r2SCAN meta-GGA run on Ta3Ga2C [P4132] finished: ρ_calc = 13.28 g/cm^3, E_coh = 6.64 eV atom⁻¹, density of states at the Fermi level = 0.236 per eV per atom
r2SCAN meta-GGA run on Cu3SbSe4 [I-42m] finished: ρ_calc = 5.77 g/cm^3, decomposition energy (negative if stable) = -6 meV atom⁻¹, E_coh = 3.28 eV atom⁻¹, density of states at the Fermi level = 0.25 per eV per atom [experiment: density = 6 g/cm³ (298 K, pycnometric)]
r2SCAN+rVV10 run on Rb2TiO3 [Cmce], nonmagnetic calculation finished: ρ_calc = 3.79 g/cm^3, E_coh = 5.16 eV atom⁻¹
r2SCAN+rVV10 run on SrB4 [P4/mbm], no spin finished: ρ_calc = 3.85 g/cm^3, E_coh = 5.83 eV atom⁻¹, density of states at the Fermi level = 0.132 per eV per atom
r2SCAN meta-GGA run on Ti6Ga2O [Fm-3m] finished: ρ_calc = 5.55 g/cm^3, decomposition energy (negative if stable) = 27 meV atom⁻¹, E_coh = 5.02 eV atom⁻¹
r2SCAN meta-GGA run on KYSiS4 [P21] finished: ρ_calc = 2.72 g/cm^3, decomposition energy (negative if stable) = -37 meV atom⁻¹, E_coh = 4.70 eV atom⁻¹
r2SCANh run on Cu16Hg7BeGe8S32 [Cm] finished: ρ_calc = 5.37 g/cm^3, decomposition energy (negative if stable) = 9 meV atom⁻¹
r2SCAN meta-GGA run on Fe4Al3Si [P4/mmm] finished: ρ_calc = 5.82 g/cm^3, decomposition energy (negative if stable) = 30 meV atom⁻¹, E_coh = 4.49 eV atom⁻¹, density of states at the Fermi level = 0.38 per eV per atom
DFT-LDA run on Ti4CN3 [Pm-3m] finished: ρ_calc = 5.53 g/cm^3, decomposition energy (negative if stable) = -1 meV atom⁻¹, density of states at the Fermi level = 0.35 per eV per atom
r2SCAN meta-GGA run on LiTa3O8 [P2] finished: ρ_calc = 8.23 g/cm^3, decomposition energy (negative if stable) = 20 meV atom⁻¹, E_coh = 7.03 eV atom⁻¹
r2SCAN meta-GGA run on Gd2Ge2O7 [P1] finished: ρ_calc = 6.63 g/cm^3, decomposition energy (negative if stable) = 8 meV atom⁻¹, E_coh = 6.02 eV atom⁻¹ [experiment: Gd2Ge2O7 (phase not stated): density = 6.7 g/cm³]
r2SCAN+rVV10 run on Tl3BO3 [P6_3/m] finished: ρ_calc = 8.26 g/cm^3, decomposition energy (negative if stable) = -38 meV atom⁻¹, E_coh = 4.59 eV atom⁻¹
r2SCAN+rVV10 run on Zr3Te2 [I4/mmm] finished: ρ_calc = 6.86 g/cm^3, decomposition energy (negative if stable) = 43 meV atom⁻¹, E_coh = 5.44 eV atom⁻¹, density of states at the Fermi level = 0.37 per eV per atom
r2SCAN meta-GGA run on NdTa3O9 [P2_1/m] finished: ρ_calc = 8.25 g/cm^3, decomposition energy (negative if stable) = -5 meV atom⁻¹
r2SCAN+rVV10 run on BaCa3 [P6_3/mmc] finished: ρ_calc = 2.23 g/cm^3, decomposition energy (negative if stable) = -5 meV atom⁻¹, E_coh = 2.22 eV atom⁻¹
r2SCAN+rVV10 run on RbSr2As5 [Cmc2_1] finished: ρ_calc = 4.73 g/cm^3, decomposition energy (negative if stable) = 24 meV atom⁻¹, E_coh = 3.35 eV atom⁻¹